Simulation summary

amorphous HfO$_2$ with an initial OH coverage of 6.7 nm⁻², after substitution of 5.0 OH/nm² by Br, 1.20 nm² cell | r2SCAN+rVV10 (remark: a rebuilt layer, which a real surface needn't reach; from a provisional projection; one patch of a glass that a learned potential made) | ICOHP(Br-Hf), mean for added Br bonded to 2 Hf: -2.78 eV | mean ICOBI per Br–Hf bond, added Br with 2 Hf neighbours: 0.48
cyclo[CH(SiI)CHCHCHCH] adsorbed on Si-terminated PtSi(011) (axes b < a < c) | rev-vdW-DF2 (remark: some starts fell apart, so it may be short-lived) | minimum bond length from adsorbed-species silicon to surface platinum: 2.46 Å | nearest-neighbor distance from adsorbate Si to surface Si: 2.46 Å | minimum bond length from adsorbed-species carbon to surface silicon: 1.95 Å | iodine–silicon bond length in the adsorbate: 2.53 Å | silicon–carbon bond length in the adsorbate: 1.99 Å | longest carbon-carbon bond length in the adsorbate: 1.57 Å
gas-phase dissociation SiEt(OMe)2⁺ → SiEt(OMe)⁺ + OCH3 | ωB97M-V//ωB97X-D3(BJ) (remark: not checked against measurements) | ΔE$_{diss}$(0 K): 5.19 eV
O interstitial close to the Si(001)/Si$_4$O$_5$N$_2$ interface, 0.9 Å into the Si from interface 2, bonded to 2 Si at charge 0 | TASK (remark: one site in one model; shallow levels aren't counted) | most stable charge state over the full Si bandgap: 0.00 e
loss of one H atom from adsorbed CH$_3$CH$_2$I to the Ir(111) surface, leaving CH$_3$CHI* and H* | harmonic transition-state theory on r2SCAN+rVV10//rev-vdW-DF2 (remark: the same calculation in rev-vdW-DF2 missed its lab check on barriers; a reactant or product has no intact minimum) | log10 of the forward rate coefficient in s⁻¹ at 200 °C: 5.0 | log10 of the forward rate coefficient in s⁻¹ at 300 °C: 6.3 | log10 of the forward rate coefficient in s⁻¹ at 400 °C: 7.2 | log₁₀ of the surface reaction probability per collision from the gas phase at 300 °C: 0.0
β-silicon nitride, Hg$_{\mathrm{Si}}$, net spin 1 μB at charge -3 and 0 μB at charge -4 | HISS (remark: it has rearranged away from the named sites; one charge is never the lowest (negative U); an unsure charge correction) | generalized coordinate change ΔQ, charge states -3/-4: 4.72 amu^½ Å | largest atomic displacement between the -3 and -4 charge states: 0.31 Å
CsCl-type ruthenium aluminide, Vac$_{\mathrm{Ru}}$ | RPBE (remark: not checked against measurements) | relaxation volume: -1.9 Å³ | dE_f/dε for biaxial strain in the (001) plane, tension positive: 24 meV/% | slope of defect formation energy vs. axial tensile strain, uniaxial stress in the [100] direction: 8 meV/%
a-TiO$_2$ slab with 4.1 surface OH per nm², reaction O-H* + Ti(NMe2)4 → O-Ti(NMe2)3* + HNMe2 (Ti(NMe2)4 = tetrakis(dimethylamido)titanium) at a full inhibitor layer of bis(dimethylamino)dimethylsilane (bound by SiMe2(NMe2)2 + H* → SiC4H12N* + C2H7N; 2.0 per nm²), less one molecule per cell,, 1.46 nm² cell, gas at 10 Pa | transition-state theory on optB88-vdW//r2SCAN+rVV10 (remark: not checked against measurements; an unconfirmed saddle; one patch of a glass that a learned potential made; with estimated vibrations) | log10 of the net turnover frequency in s⁻¹ at 150 °C, neglecting competing reactions: 2.9 | log10 of the net turnover frequency in s⁻¹ at 250 °C, neglecting competing reactions: 0.9 | log10 of the net turnover frequency in s⁻¹ at 350 °C, neglecting competing reactions: -0.4
elementary step CH$_2$C(O)CHC(O)CHO* + O* → CH$_2$C(O)CHC(O)CO* + OH* on Cu(111) | RPBE//rev-vdW-DF2 | activation energy E$_a$ (reference: reactants adsorbed separately): 0.53 eV
HF$_2$⁻-induced splitting of Ti(OH)$_3$-OTi(OH)$_3$ (TiO$_2$ model cluster) at its Ti–O bond under aqueous conditions, 3 further explicit waters, etchant at 1 mol/L, a path on which the metal first binds the new group | PBE0-D3(BJ)/SMD//B3LYP-D4 (remark: this method missed its lab check; the change with temperature is unreliable; the metal has fewer neighbors than in many solids, so may react far more easily than its film; the metal may hold too few waters; ωB97M-V's barriers on metals are below measured ones; forms with a further bridge, which can be much lower, were left out) | log10 of the pseudo-first-order Eyring rate constant per bond in s⁻¹ at 80 °C and 1 mol/L etchant: 6.2
a-InGaZnO$_4$, Ga atom (neighbours O at 1.88, 1.91 and 1.96 Å; H at 1.67 and 1.77 Å; nearest metal Zn at 3.04 Å; 1.67 Å from the defect) at an O vacancy holding two H (charge 0; as two H on metals; the missing O was bonded to 3 In and 1 Ga; nearest metals Ga at 1.7 Å, In at 2.1 Å, In at 2.3 Å, In at 2.6 Å and Zn at 3.4 Å) | r2SCAN (remark: not checked against measurements; a learned potential made the glass; with the core hole its sign may differ) | Ga 1s binding energy shift in the initial-state approximation, relative to the Ga mean in the pristine film: 0.62 eV | initial-state contribution to the Ga 1s binding energy shift, referenced to the same atom with no defect present: 0.30 eV
gaseous PtMe, name: methylplatinum | ωB97X-D3(BJ) | Hirshfeld charge of the platinum atom: 0.13 e | Hirshfeld fragment charge of the CH3 ligand: -0.13 e | Pt Hirshfeld spin population: 0.94 | Hirshfeld spin population ρ$_s$(CH₃): 0.06
(101)-oriented α-cristobalite SiO$_2$ with a single-silanol surface concentration of 4.9 × 10¹⁴ cm⁻², C atom (in C9H17N2Zr; bonded to 3 H and N; one of 4 alike) of the adsorbed product of the step O-H* + ZrCp(NMe2)3 → O-Zr(C5H5)(NMe2)2* + HNMe2, coverage 0.61 per nm² | r2SCAN+rVV10 (remark: the product may have lower forms) | distance from C to its nearest bonded H neighbour: 1.09 Å | d$_{max}$(C–H): 1.10 Å | internuclear distance of the carbon-nitrogen bond: 1.44 Å | height above the topmost non-hydrogen atom of the adsorbate-free surface: 3.1 Å
clean (0001)-oriented α-Al$_2$O$_3$ surface, surface Al atom (bonded to 3 O, and to F of the adsorbate; 0.4 Å above the adsorbate-free surface's top heavy atom) beside intact adsorbed SiF4, coverage 0.73 per nm² | HSE06 ΔSCF on r2SCAN+rVV10 geometries (remark: its lab check passed, but had no case like this; partly dissociated, with a bond stretched by over 18%; its calibration, in a metal, may not carry over; a bond of the surface opens) | Al 2p3/2 core ionization energy (relative to the vacuum level of the surface with no adsorbate, calibrated using one experimental peak): 79.43 eV
wurtzite Al0.67Sc0.33N with Gd on 8.33% of the cation sites, stress-free, one quasi-random Al28Sc16Gd4N48 cell | LDA (remark: the same calculation in r2SCAN+rVV10 missed its lab check) | k$_t$^2: 24.5 %
reaction H2* + F* → HF* + H* on N-terminated ε-TaN(10-11) | rev-vdW-DF2 (remark: a reactant or product has no intact minimum) | d(H–H) at the saddle point for the bond being cleaved: 1.02 Å | d(H–F) at the transition state for the incipient bond: 1.19 Å | absolute value of the transition-state imaginary frequency, frozen slab: 790 cm-1 | q$_{Bader}$(ads) at the TS: -0.66 e
gaseous CF2ClI, name: chlorodifluoroiodomethane | binary-encounter-Bethe (BEB) theory on Hartree-Fock orbitals with an ωB97M-V threshold (remark: not checked against measurements) | total electron-impact ionization cross section at 100 eV: 10.4 Å² | total electron-impact ionization cross section at 200 eV: 8.47 Å² | total electron-impact ionization cross section at 500 eV: 5.10 Å² | total electron-impact ionization cross section at 1000 eV: 3.13 Å²
Ru(acac)3 on the bare molybdenum (110) surface, coverage 0.65 per nm², reacted: split into RuC10H14O4 (on Mo) and C5H7O2 (on Mo), 2 Ru-O bonds opened | rev-vdW-DF2 (remark: the same calculation in r2SCAN+rVV10 missed its lab check; other products may be lower) | energy of reactive adsorption from the gas phase, negative for exothermic adsorption: -6.82 eV
aqueous [Cd(OH)2(H2O)3], distorted square pyramidal, singlet | B3LYP-D4/C-PCM with no outer waters | highest vibrational wavenumber in the harmonic approximation: 3837 cm-1
Al (fcc) sigma-7 (321)[$\bar{1}$11] symmetric tilt grain boundary with Pb solute, one solute atom per 1.19 nm² | r2SCAN (remark: not checked against measurements) | surface segregation energy from a substitutional site in bulk Al, solute left at its as-cleaved site (negative if bound): -1.94 eV
otherwise H-covered Si(001)-2×1, reaction SiH3Cl(g) → SiH3* + Cl* (dissociative adsorption) at the two atoms of one dimer (bare Si and bare Si), 2.36 nm² cell | r2SCAN+rVV10 (remark: not checked against measurements) | energy of adsorption before reaction, with negative values for bound states: -0.43 eV | reaction energy ΔE, separated reactants → product: -2.47 eV
gas-phase ion-pair formation e⁻ + AsMe → As⁻ + CH3⁺ + e⁻ | PBE0-D3(BJ)//ωB97X-D3(BJ) (remark: not checked against measurements) | thermodynamic threshold (T = 0 K): 11.62 eV
O-deficient, Bi-doped monoclinic Hf$_{0.5}$Zr$_{0.5}$O$_2$ (P21/c), 18.8% of cation sites holding Bi and 4.69% of O sites empty for charge neutrality, stress-free, one quasi-random Hf13Zr13Bi6O61 cell | r2SCAN+rVV10 (remark: not checked against measurements) | polycrystalline bulk modulus in the Hill approximation: 182 GPa | Hill average of the shear modulus, μ$_H$: 73 GPa
Si$_4$O$_5$N$_2$ (amorphous), one CO2 molecule, at one cell's bottleneck, in a ring of 6 Si, 1 N and 5 O atoms, centred 1.97 Å from the nearest atom of the undisturbed glass, closest contact C to O 2.43 Å | rev-vdW-DF2 on r2SCAN+rVV10 geometries (remark: not checked against measurements; a learned potential made the glass; for the intact gas, which may also react with the glass) | E$_a$ for permeation (highest transition state on the easiest route through the glass vs. the free gas): 1.54 eV | diffusion energy barrier ΔE$_{diff}$ (top of the easiest pathway through the glass, with the lowest-energy site as zero): 1.96 eV